Computed values

The (0001) surface of CrCo3 (P63/mmc) (3.9 Å thick film) was studied in DFT (PBEsol) (remark: doubtful), where its γ_surf equals 2.81 J/m².